Relaxed structures from a DFT study of interstitial Na at the Te core of the Frank partial of interstitial type in CdTe (F-43m)

They can include metastable forms and reference structures, such as a clean host or a free molecule. Learned potentials proposed many of the starting structures, and made any amorphous part.

The defect in the dipole's cell (Cd312NaTe312, net moment 1 μB), relaxed in r2SCAN:
625
Lattice="24.1519 -24.6526 0.0031 23.9229 24.6526 -0.1369 0 0 18.5481" pbc="T T T"
Cd 41.636 2.277 -0.104
Te 33.541 3.313 -0.064
Cd 35.851 5.047 -0.063
Te 28.047 7.084 -0.081
Cd 22.608 8.012 -0.061
Cd 30.722 8.1 -0.107
Te 22.682 10.864 -0.087
Cd 25.375 11.789 -0.102
Cd 17.402 12.187 -0.066
Te 27.926 -15.616 -0.028
Cd 30.623 -14.775 -0.026
Te 14.683 -12.53 0
Te 30.63 -11.955 -0.026
Te 22.632 -11.828 -0.03
Cd 33.401 -11.357 -0.024
Cd 25.303 -10.856 -0.031
Te 33.355 -8.503 -0.026
Te 17.35 -8.405 -0.02
Cd 12.056 -8.189 0.018
Te 25.339 -8.014 -0.032
Cd 36.132 -7.953 -0.014
Cd 19.932 -7.171 -0.029
Cd 28.044 -7.116 -0.028
Te 12.212 -5.358 0.025
Cd 6.751 -5.119 0.01
Te 36.08 -5.075 0.025
Te 19.967 -4.306 -0.026
Te 28.102 -4.265 -0.026
Cd 30.844 -3.435 -0.017
Cd 22.646 -3.311 -0.027
Te 6.688 -2.301 -0.005
Te 22.629 -0.453 -0.03
Te 30.859 -0.548 0.011
Cd 17.17 0.319 0.013
Cd 33.586 0.348 -0.012
Cd 25.351 0.458 -0.021
Te 17.015 3.343 -0.014
Te 25.312 3.31 -0.04
Cd 28.036 4.228 -0.048
Cd 19.754 4.259 -0.03
Te 19.887 7.141 -0.047
Te 11.847 8.479 0.022
Cd 14.669 8.774 -0.012
Te 14.624 11.645 -0.032
Cd 11.892 5.679 0.142
Cd 37.725 1.983 1.077
Cd 40.492 -1.376 2.01
Te 43.112 -2.345 2.11
Cd 13.616 -0.975 2.06
Te 7.964 1.534 2.089
Cd 45.467 2.395 2.135
Cd 39.952 5.765 2.15
Cd 24.111 23.224 2.148
Te 40.233 -5.811 2.186
Cd 42.984 -5.151 2.169
Te 16.008 -4.682 2.24
Cd 8.016 -1.259 2.228
Te 40.334 1.407 2.207
Cd 5.28 2.404 2.211
Te 12.855 4.09 2.229
Cd 32.135 4.274 2.249
Te 37.392 4.516 2.235
Cd 7.707 6.092 2.249
Te 32.104 7.177 2.212
Cd 26.676 8.014 2.239
Cd 34.558 8.679 2.158
Te 26.732 10.864 2.216
Te 18.639 11.071 2.249
Te 34.686 11.526 2.18
Cd 21.368 11.86 2.229
Cd 29.398 11.887 2.198
Te 21.404 14.697 2.203
Te 29.457 14.742 2.183
Cd 24.094 15.596 2.192
Cd 16.078 16.026 2.222
Cd 32.042 15.956 2.176
Te 24.094 18.428 2.167
Cd 26.745 19.407 2.173
Te 24.174 -23.26 2.284
Te 21.378 -19.441 2.293
Te 29.199 -19.433 2.271
Cd 24.003 -18.424 2.289
Te 16.006 -16.07 2.306
Te 31.924 -15.752 2.288
Te 23.958 -15.598 2.289
Cd 18.601 -14.901 2.294
Cd 26.618 -14.639 2.286
Te 34.686 -12.375 2.315
Te 18.649 -12.065 2.297
Cd 13.288 -11.765 2.325
Te 26.632 -11.809 2.289
Cd 21.263 -10.931 2.288
Cd 29.336 -10.944 2.291
Te 37.421 -9.052 2.3
Te 21.308 -8.082 2.287
Te 29.363 -8.107 2.291
Cd 15.943 -7.544 2.277
Cd 32.116 -7.375 2.291
Cd 23.981 -7.088 2.289
Te 8.225 -5.863 2.296
Cd 10.797 -4.592 2.335
Te 32.139 -4.505 2.3
Te 24.029 -4.237 2.287
Cd 18.567 -3.406 2.295
Cd 26.737 -3.322 2.294
Te 2.825 -2.41 2.315
Te 34.887 -0.891 2.347
Te 18.548 -0.515 2.335
Te 26.752 -0.467 2.297
Cd 29.479 0.43 2.325
Cd 21.246 0.483 2.293
Te 21.166 3.339 2.293
Te 29.437 3.295 2.273
Cd 23.908 4.227 2.28
Cd 15.632 4.572 2.259
Te 23.971 7.078 2.259
Te 15.836 7.494 2.28
Cd 18.585 8.214 2.263
Cd 13.335 12.737 2.288
Te 13.431 -8.924 2.355
Cd 34.92 -3.83 2.36
Te 10.853 -1.744 2.418
Cd 10.548 9.446 2.355
Cd 37.068 0.018 3.992
Te 39.045 -2.053 4.336
Cd 44.378 -1.419 4.441
Cd 11.783 5.468 4.425
Cd 38.906 -4.839 4.503
Te 3.958 1.429 4.514
Te 44.267 1.388 4.463
Te 41.38 5.076 4.478
Te 35.959 7.911 4.475
Cd 30.724 8.103 4.53
Cd 38.489 9.267 4.49
Te 22.677 10.86 4.547
Te 30.764 10.978 4.517
Cd 25.37 11.792 4.532
Cd 33.295 12.323 4.5
Te 25.423 14.635 4.508
Te 17.364 14.988 4.541
Cd 28.085 15.631 4.5
Cd 20.107 15.695 4.52
Te 20.118 18.515 4.488
Te 28.099 18.471 4.479
Cd 22.799 19.407 4.488
Te 22.852 22.235 4.463
Cd 25.467 -22.241 4.559
Te 25.296 -19.414 4.598
Cd 20.066 -18.52 4.617
Cd 27.934 -18.442 4.593
Te 19.998 -15.707 4.615
Te 27.921 -15.622 4.601
Cd 30.611 -14.774 4.59
Cd 22.631 -14.658 4.609
Te 14.697 -12.543 4.63
Te 30.628 -11.953 4.609
Te 22.631 -11.825 4.61
Cd 33.394 -11.334 4.633
Cd 17.245 -11.236 4.607
Cd 25.302 -10.856 4.609
Te 9.502 -9.486 4.638
Te 33.355 -8.487 4.617
Te 17.339 -8.385 4.595
Te 25.34 -8.015 4.608
Cd 36.135 -7.951 4.625
Cd 19.932 -7.183 4.607
Cd 28.046 -7.116 4.611
Cd 6.788 -5.092 4.596
Te 19.974 -4.32 4.598
Te 28.103 -4.265 4.614
Cd 14.673 -3.909 4.617
Cd 30.846 -3.437 4.618
Cd 22.647 -3.313 4.601
Te 6.819 -2.263 4.579
Cd 4.135 -1.389 4.603
Te 14.571 -1.051 4.641
Te 22.64 -0.456 4.605
Te 30.859 -0.55 4.649
Cd 33.584 0.349 4.627
Cd 17.091 0.431 4.627
Cd 25.358 0.457 4.614
Cd 41.615 2.275 4.561
Cd 8.94 2.38 4.573
Te 25.314 3.309 4.599
Te 33.541 3.314 4.571
Te 16.965 3.371 4.591
Cd 28.038 4.228 4.59
Cd 19.721 4.255 4.604
Cd 35.847 5.055 4.572
Te 8.97 5.179 4.597
Te 19.861 7.135 4.586
Te 28.049 7.085 4.558
Cd 22.587 8.008 4.573
Te 11.839 8.309 4.632
Cd 14.645 8.726 4.585
Te 14.595 11.595 4.603
Cd 17.373 12.154 4.565
Cd 12.023 -8.115 4.662
Te 12.131 -5.276 4.724
Te 36.081 -5.072 4.664
Te 11.69 1.782 4.941
Cd 11.531 -1.074 5.048
Cd 37.702 1.991 5.664
Cd 40.48 -1.379 6.655
Te 40.223 -5.819 6.821
Cd 42.972 -5.158 6.807
Te 43.098 -2.351 6.757
Te 7.655 1.392 6.833
Cd 45.539 2.386 6.76
Cd 39.941 5.769 6.789
Te 32.104 7.176 6.848
Cd 34.559 8.676 6.797
Te 34.688 11.522 6.814
Cd 29.391 11.882 6.834
Te 21.405 14.692 6.837
Te 29.445 14.736 6.821
Cd 24.096 15.593 6.825
Cd 32.022 15.96 6.816
Te 24.113 18.426 6.799
Cd 26.768 19.409 6.796
Cd 24.138 23.237 6.761
Te 24.257 -23.244 6.901
Te 21.391 -19.451 6.927
Te 29.205 -19.401 6.924
Cd 24.012 -18.428 6.916
Te 16.001 -16.066 6.948
Te 31.908 -15.715 6.925
Te 23.965 -15.602 6.924
Cd 18.593 -14.888 6.929
Cd 26.627 -14.647 6.925
Te 34.69 -12.419 6.934
Te 18.638 -12.052 6.931
Cd 13.292 -11.775 6.942
Te 26.633 -11.815 6.926
Cd 21.259 -10.932 6.929
Cd 29.335 -10.947 6.928
Te 37.416 -9.066 6.936
Te 21.307 -8.084 6.926
Te 29.365 -8.108 6.928
Cd 15.963 -7.588 6.935
Cd 32.115 -7.362 6.934
Cd 23.978 -7.085 6.925
Te 8.16 -5.862 6.945
Te 16.073 -4.732 6.919
Te 32.145 -4.494 6.938
Te 24.021 -4.235 6.924
Cd 18.597 -3.382 6.91
Cd 26.731 -3.323 6.931
Te 2.855 -2.405 6.905
Te 18.54 -0.504 6.911
Te 26.753 -0.469 6.934
Cd 21.23 0.478 6.91
Te 40.287 1.401 6.852
Cd 5.049 2.444 6.893
Te 21.154 3.337 6.92
Te 29.437 3.293 6.91
Cd 23.896 4.224 6.912
Cd 32.135 4.273 6.886
Te 37.386 4.509 6.867
Cd 7.717 6.146 6.913
Te 23.962 7.075 6.89
Te 15.81 7.487 6.924
Cd 26.668 8.011 6.873
Cd 18.579 8.208 6.904
Cd 10.547 9.385 6.936
Te 26.725 10.861 6.851
Te 18.63 11.064 6.885
Cd 21.362 11.854 6.864
Cd 13.334 12.722 6.927
Cd 16.072 16.018 6.857
Te 13.438 -8.936 6.954
Cd 34.928 -3.816 6.997
Cd 8.071 -1.416 6.954
Te 34.908 -0.875 6.983
Cd 29.479 0.428 6.963
Cd 15.88 4.537 6.986
Cd 10.686 -4.53 7.061
Te 12.958 4.716 7.128
Te 10.754 -1.76 7.565
Te 11.995 2.131 7.655
Cd 37.072 0.031 8.659
Te 14.531 -0.892 8.823
Cd 9.201 2.517 8.836
Te 39.037 -2.058 8.981
Cd 38.905 -4.844 9.143
Cd 44.4 -1.422 9.069
Te 44.277 1.387 9.066
Te 41.383 5.075 9.107
Te 35.962 7.907 9.112
Cd 38.484 9.28 9.13
Cd 33.294 12.319 9.132
Te 25.412 14.629 9.147
Cd 28.073 15.62 9.139
Te 20.128 18.523 9.119
Te 28.07 18.457 9.126
Cd 22.81 19.413 9.111
Te 22.878 22.241 9.08
Te 25.288 -19.405 9.241
Cd 20.07 -18.519 9.242
Cd 27.929 -18.438 9.249
Te 19.998 -15.706 9.243
Te 27.924 -15.619 9.248
Cd 22.631 -14.662 9.241
Te 30.627 -11.951 9.249
Te 22.633 -11.828 9.244
Cd 33.398 -11.352 9.245
Cd 25.303 -10.856 9.243
Te 33.354 -8.499 9.246
Te 25.34 -8.015 9.242
Cd 19.934 -7.174 9.242
Cd 28.046 -7.116 9.246
Te 19.965 -4.313 9.238
Te 28.104 -4.266 9.248
Cd 14.653 -3.735 9.154
Cd 22.641 -3.313 9.244
Te 22.633 -0.455 9.228
Cd 17.045 0.344 9.226
Cd 25.353 0.457 9.247
Te 3.919 1.423 9.243
Cd 41.625 2.276 9.17
Te 25.308 3.309 9.231
Te 33.542 3.312 9.209
Cd 28.033 4.227 9.225
Cd 19.738 4.254 9.248
Cd 35.85 5.048 9.21
Te 9.045 5.255 9.234
Te 19.86 7.134 9.224
Te 28.046 7.083 9.19
Cd 22.585 8.008 9.205
Cd 30.722 8.101 9.165
Te 22.671 10.859 9.185
Te 30.763 10.975 9.151
Te 14.623 11.623 9.242
Cd 25.365 11.786 9.169
Cd 17.399 12.174 9.207
Te 17.377 15.004 9.176
Cd 20.121 15.705 9.155
Cd 25.439 -22.228 9.252
Cd 30.615 -14.769 9.259
Te 14.685 -12.529 9.269
Cd 17.243 -11.247 9.258
Te 9.505 -9.493 9.264
Te 17.347 -8.396 9.259
Cd 12.051 -8.174 9.28
Cd 36.132 -7.953 9.258
Te 12.226 -5.344 9.294
Cd 6.756 -5.113 9.276
Te 36.078 -5.075 9.299
Cd 30.846 -3.435 9.255
Te 6.703 -2.293 9.267
Cd 4.041 -1.396 9.253
Te 30.863 -0.548 9.285
Cd 33.589 0.348 9.262
Te 17.008 3.331 9.31
Te 11.852 8.503 9.318
Cd 14.684 8.751 9.264
Cd 11.818 5.739 9.646
Cd 37.72 1.984 10.349
Cd 40.491 -1.376 11.284
Te 8.074 1.56 11.325
Cd 42.984 -5.151 11.441
Te 43.111 -2.346 11.384
Cd 13.597 -0.946 11.353
Cd 45.466 2.395 11.397
Cd 39.95 5.766 11.422
Cd 34.559 8.678 11.43
Te 34.687 11.525 11.45
Te 24.093 18.426 11.438
Cd 26.743 19.407 11.439
Cd 24.116 23.22 11.415
Te 24.172 -23.264 11.533
Cd 15.936 -7.519 11.548
Te 40.234 -5.81 11.458
Te 15.987 -4.654 11.514
Cd 8.019 -1.234 11.501
Te 18.56 -0.528 11.501
Cd 21.255 0.482 11.545
Te 40.327 1.407 11.483
Cd 5.366 2.393 11.461
Te 29.437 3.294 11.544
Cd 32.135 4.274 11.522
Te 37.39 4.517 11.508
Te 23.968 7.076 11.52
Te 32.104 7.177 11.483
Cd 26.673 8.012 11.508
Cd 18.576 8.203 11.546
Te 26.73 10.862 11.485
Te 18.635 11.062 11.526
Cd 21.364 11.855 11.506
Cd 29.396 11.883 11.47
Te 21.402 14.692 11.477
Te 29.453 14.738 11.455
Cd 24.092 15.593 11.465
Cd 32.038 15.946 11.451
Cd 16.08 16.027 11.493
Te 21.379 -19.442 11.564
Cd 24.004 -18.424 11.558
Te 16.005 -16.069 11.58
Te 31.924 -15.751 11.564
Te 23.957 -15.598 11.563
Cd 18.601 -14.903 11.566
Cd 26.617 -14.638 11.562
Te 34.684 -12.352 11.589
Te 18.65 -12.067 11.567
Cd 13.289 -11.764 11.592
Te 26.632 -11.808 11.564
Cd 21.264 -10.931 11.562
Cd 29.336 -10.942 11.569
Te 37.423 -9.049 11.571
Te 13.434 -8.922 11.612
Te 21.31 -8.082 11.56
Te 29.363 -8.105 11.566
Cd 32.115 -7.372 11.564
Cd 23.982 -7.088 11.562
Te 8.215 -5.875 11.568
Cd 10.794 -4.634 11.605
Te 32.14 -4.502 11.574
Te 24.03 -4.237 11.556
Cd 34.922 -3.827 11.634
Cd 18.565 -3.418 11.557
Cd 26.739 -3.322 11.566
Te 2.83 -2.411 11.582
Te 34.889 -0.888 11.623
Te 26.754 -0.467 11.566
Cd 29.481 0.429 11.598
Te 21.163 3.337 11.567
Te 12.839 4.019 11.576
Cd 23.905 4.226 11.553
Cd 15.612 4.552 11.575
Te 5.052 5.205 11.551
Cd 7.702 6.093 11.578
Te 15.827 7.477 11.57
Cd 13.338 12.739 11.559
Te 10.849 -1.788 11.67
Cd 10.541 9.477 11.653
Cd 37.07 0.02 13.271
Te 39.046 -2.052 13.612
Cd 44.38 -1.418 13.712
Te 3.95 1.433 13.732
Te 44.268 1.39 13.728
Te 35.959 7.911 13.748
Te 28.093 18.473 13.749
Te 22.855 22.24 13.733
Cd 25.459 -22.239 13.804
Cd 38.908 -4.838 13.777
Te 6.823 -2.255 13.846
Cd 17.203 0.352 13.809
Cd 41.617 2.277 13.832
Te 33.541 3.314 13.845
Cd 35.847 5.054 13.847
Te 41.378 5.077 13.75
Cd 11.874 5.446 13.823
Te 28.048 7.084 13.827
Cd 22.601 8.006 13.839
Cd 30.724 8.1 13.802
Cd 38.487 9.269 13.763
Te 22.684 10.86 13.82
Te 30.764 10.974 13.788
Cd 25.376 11.793 13.803
Cd 17.379 12.167 13.836
Cd 33.297 12.315 13.771
Te 25.424 14.637 13.78
Te 17.369 15 13.813
Cd 28.085 15.633 13.771
Cd 20.113 15.703 13.792
Te 20.122 18.522 13.76
Cd 22.803 19.411 13.759
Te 25.29 -19.413 13.87
Cd 20.065 -18.521 13.887
Cd 27.928 -18.442 13.868
Te 19.998 -15.707 13.888
Te 27.922 -15.622 13.873
Cd 30.615 -14.777 13.873
Cd 22.63 -14.657 13.883
Te 14.694 -12.541 13.901
Te 30.627 -11.955 13.884
Te 22.63 -11.824 13.885
Cd 33.39 -11.323 13.911
Cd 17.245 -11.239 13.875
Cd 25.302 -10.854 13.884
Te 9.505 -9.495 13.91
Te 33.354 -8.478 13.891
Te 17.34 -8.387 13.854
Cd 12.034 -8.141 13.928
Te 25.34 -8.013 13.883
Cd 36.136 -7.948 13.896
Cd 19.933 -7.183 13.879
Cd 28.046 -7.115 13.887
Cd 6.779 -5.083 13.858
Te 36.083 -5.069 13.937
Te 19.977 -4.319 13.863
Te 28.102 -4.264 13.889
Cd 14.666 -3.906 13.905
Cd 30.846 -3.437 13.893
Cd 22.652 -3.314 13.87
Cd 4.139 -1.38 13.87
Te 14.611 -1.012 13.916
Te 22.643 -0.457 13.864
Te 30.858 -0.549 13.924
Cd 33.584 0.349 13.902
Cd 25.362 0.457 13.883
Cd 8.868 2.407 13.882
Te 16.962 3.347 13.906
Te 25.318 3.309 13.869
Cd 19.731 4.247 13.887
Cd 28.041 4.228 13.862
Te 9.023 5.191 13.883
Te 19.878 7.131 13.857
Te 11.836 8.314 13.893
Cd 14.634 8.746 13.861
Te 14.6 11.615 13.876
Te 12.141 -5.301 13.99
Cd 11.346 -1.127 14.309
Te 11.565 1.695 14.502
Cd 37.706 1.991 14.945
Cd 40.483 -1.377 15.93
Na 14.501 1.533 15.95
Te 43.102 -2.346 16.03
Cd 45.538 2.385 16.026
Cd 24.14 23.241 16.031
Te 40.227 -5.812 16.095
Cd 42.977 -5.152 16.081
Te 7.535 1.381 16.092
Te 40.295 1.404 16.127
Cd 4.945 2.445 16.149
Te 37.387 4.511 16.142
Cd 39.942 5.771 16.063
Te 32.102 7.175 16.122
Cd 26.675 8.01 16.146
Cd 34.558 8.673 16.071
Te 26.724 10.859 16.124
Te 34.686 11.519 16.09
Cd 21.405 11.892 16.138
Cd 29.39 11.872 16.107
Te 21.423 14.723 16.111
Te 29.433 14.724 16.095
Cd 24.115 15.611 16.099
Cd 32.012 15.928 16.087
Cd 16.075 16.024 16.131
Te 24.119 18.442 16.073
Cd 26.774 19.421 16.069
Te 24.258 -23.24 16.157
Te 21.385 -19.451 16.199
Te 29.195 -19.403 16.195
Cd 24.004 -18.426 16.187
Te 16 -16.063 16.222
Te 31.915 -15.732 16.196
Te 23.965 -15.6 16.197
Cd 18.593 -14.889 16.202
Cd 26.628 -14.647 16.197
Te 34.687 -12.413 16.205
Te 18.637 -12.053 16.201
Cd 13.292 -11.782 16.219
Te 26.634 -11.814 16.2
Cd 21.257 -10.93 16.203
Cd 29.337 -10.947 16.203
Te 37.417 -9.056 16.209
Te 13.438 -8.943 16.232
Te 21.304 -8.08 16.201
Te 29.366 -8.108 16.204
Cd 15.969 -7.612 16.198
Cd 32.116 -7.361 16.212
Cd 23.977 -7.084 16.199
Te 8.116 -5.9 16.213
Te 16.102 -4.751 16.17
Te 32.145 -4.494 16.214
Te 24.019 -4.233 16.198
Cd 18.623 -3.382 16.185
Cd 26.731 -3.321 16.205
Te 2.859 -2.395 16.173
Cd 8.058 -1.402 16.241
Te 18.574 -0.501 16.176
Te 26.747 -0.467 16.21
Cd 29.475 0.428 16.237
Cd 21.268 0.481 16.183
Te 21.171 3.337 16.196
Te 29.437 3.294 16.184
Cd 23.911 4.229 16.185
Cd 32.136 4.273 16.161
Cd 7.721 6.121 16.192
Te 23.97 7.078 16.163
Te 15.917 7.636 16.198
Cd 18.679 8.284 16.179
Cd 10.557 9.39 16.199
Te 18.673 11.129 16.158
Cd 13.329 12.733 16.199
Cd 10.648 -4.626 16.312
Cd 34.928 -3.816 16.272
Te 34.906 -0.875 16.259
Te 13.077 4.668 16.305
Cd 15.929 4.764 16.259
Te 10.724 -1.88 16.846
Te 11.663 1.748 17.273
Cd 37.07 0.031 17.937
Te 14.666 -0.954 18.116
Cd 9.024 2.471 18.165
Te 39.038 -2.056 18.255
Cd 44.402 -1.418 18.344
Te 44.288 1.391 18.342
Cd 38.906 -4.843 18.418
Cd 14.673 -3.838 18.416
Te 41.383 5.076 18.381
Te 35.961 7.907 18.388
Cd 38.483 9.279 18.406
Te 30.763 10.974 18.427
Cd 33.294 12.317 18.409
Te 25.415 14.632 18.423
Cd 28.075 15.621 18.417
Cd 20.126 15.714 18.431
Te 20.132 18.532 18.395
Te 28.063 18.458 18.402
Cd 22.815 19.421 18.388
Te 22.883 22.249 18.354
Cd 25.398 -22.227 18.529
Te 25.275 -19.403 18.513
Cd 20.069 -18.518 18.518
Cd 27.915 -18.435 18.513
Te 19.998 -15.704 18.518
Cd 22.632 -14.662 18.515
Cd 17.245 -11.255 18.53
Te 9.505 -9.496 18.539
Cd 4.03 -1.392 18.532
Te 3.873 1.423 18.524
Te 9.066 5.232 18.491
Te 17.38 15.018 18.451
